First-principles data

crystal  space group  method  volume [Å³/atom]
rhombohedral HfSi7C8  R3m, rhombohedral  r2SCAN  11.0